Calculated properties

crystal & symmetry & case & method & remark & result & expt. \\
\hline
c-boron nitride & - & +3.6% axial strain along [111] at fixed cross-section & SCAN & - & E$_{strain}$ 21.96 meV atom⁻¹; applied uniaxial stress (σ > 0 for tension) 32.10 GPa & - \\
ordered Mg$_{0.75}$Hg$_{0.25}$O & C2/m, #12 & - & MACE-MPA-0 (machine-learned potential) & - & bulk modulus 128 GPa & - \\
AgGaO2 & I-42d & - & vdW-DF-cx & doubtful: it includes the strain energy of another functional's geometry & formation energy -1.2 eV/atom & - \\
Zr$_{4}$Al$_{7}$B & P$\bar{6}$m2, #187 & - & GGA-PBEsol & doubtful: the cell and its end members may not have kept one structure & energy of mixing ΔE$_{mix}$ (reference states: ZrB$_{2}$ and ZrAl$_{2}$, both in space group P6/mmm) 160.6 meV atom⁻¹ & - \\
AgTlGeSe$_{4}$ & I$\bar{4}$, #82 & - & GGA-PBEsol & - & mean atomic volume 26 Å3/atom & - \\
LiCaIrH$_{6}$ & F$\bar{4}$3m, #216 & - & MACE-MPA-0 (machine-learned potential) & without LO-TO splitting & highest Γ-point phonon frequency 2082 cm-1 & - \\
ordered In$_{0.5}$Ga$_{0.5}$As$_{0.5}$Sb$_{0.5}$ & P4mm, #99 & biaxially strained by +0.75% in the (001) plane & GGA-PBEsol & - & electronic density of states near the Fermi level (within about 0.2 eV) 0.367 states/eV per atom; ⟨v$_{F}$⟩ 8.201 10⁵ m/s; unscreened plasma energy averaged over polarisation directions 5.581 eV; basal-plane Drude plasma energy ħω_p 6.622 eV; c-axis unscreened plasma energy 2.394 eV; directionally averaged resistivity–mean free path product 14.77 10⁻¹⁶ Ω m² & - \\
Sr$_{2}$SH$_{2}$ & P$\bar{3}$m1, #164 & in the unit cell of Ba$_{2}$SH$_{2}$ & SCAN+rVV10 & - & calculated bandgap 2.3 eV & - \\
TaPt$_{2}$ & I4/mmm, #139 & - & HSE12s & - & calculated bandgap 0.0 eV & - \\
Ta4Au & Fmmm & - & EAM (force field) & doubtful: it relaxed to a cell whose proportions differ from the given one's by over 8% & bulk modulus 168 GPa & - \\
V$_{6}$Ge$_{2}$P & P$\bar{6}$2m, #189 & - & HSE & doubtful: it includes the strain energy of another functional's geometry & formation energy -0.6 eV/atom & - \\
Sc$_{3}$Pb & Pm$\bar{3}$m, #221 & - & r²SCAN & - & mean atomic volume 24 Å3/atom & - \\
KInO$_{2}$ & P6$_{3}$/mmc, #194 & (11$\bar{2}$0) biaxial strain, ε$_{∥}$ = +2%, ε$_{⊥}$ = 0 & r²SCAN+D4 & - & softest optical mode frequency at q = 0 (negative if unstable) 48.80 cm-1; ε$_{∞}$ (isotropic average) 3.616; n$_{avg}$ (long-wavelength limit, mean over directions) 1.902 & - \\
BaSr2CaTe4 & P2/m & - & r²SCAN+SOC & - & calculated bandgap 1.8 eV & - \\
SrLi2O2 & I41/amd & - & HSE & - & mean atomic volume 14 Å3/atom & - \\
brookite (titanium dioxide) & - & uniaxial strain ε = -0.8% along [001] & r²SCAN+D3(BJ)-ATM & - & calculated bandgap 2.7 eV & unstrained TiO2 (brookite, Pbca): band gap = 3.0 eV \\
TiNbZr$_{4}$Zn$_{6}$ & I4/mmm, #139 & - & SevenNet-l3i5 (machine-learned potential) & doubtful: it relaxed to a cell whose proportions differ from the given one's by over 8% & mean atomic volume 18 Å3/atom & - \\
SrCa$_{2}$MgO$_{4}$ & Cmmm, #65 & - & HSE & - & calculated bandgap 5.1 eV & - \\
Ti$_{6}$Cu$_{2}$RuZn$_{3}$ & Cmmm, #65 & - & PET-OMat-S (machine-learned potential) & - & mean atomic volume 15 Å3/atom & - \\
ordered Sc$_{0.25}$In$_{0.25}$Al$_{0.5}$N & P$\bar{4}$m2, #115 & 5 GPa & BLYP & - & calculated bandgap 2.0 eV & - \\
LiCa4B3N6 & Im-3m & - & SevenNet-0 (machine-learned potential) & - & formation energy -1.2 eV/atom & - \\
ScSnTe & P4/nmm, #129 & biaxially strained by +1% in the (001) plane & r²SCAN & - & electronic density of states near the Fermi level (within about 0.2 eV) 0.479 states/eV per atom; E$_{strain}$ 2.540 meV atom⁻¹; average in-plane stress (σ$_{xx}$ + σ$_{yy}$)/2 (tensile > 0) 1.479 GPa & - \\
Mo$_{2}$Ag$_{2}$Cu & I4mm, #107 & uniaxial strain ε = +0.8% along [001] & EAM (force field) & doubtful: it relaxed to a cell whose proportions differ from the given one's by over 8% & softest optical mode frequency at q = 0 (negative if unstable) 70.59 cm-1 & - \\
ordered In$_{0.6}$Al$_{0.4}$As$_{0.2}$Sb$_{0.8}$ & R3m, #160 & 3 GPa & r²SCAN & - & lattice parameter a 4.387 Å; unit-cell edge length c 53.72 Å; ρ 5.343 g/cm³; mean distance to the closest neighbouring atom 2.639 Å; minimum distance from As to its nearest neighbors 2.424 Å; longest As bond length in the first coordination shell 2.655 Å & - \\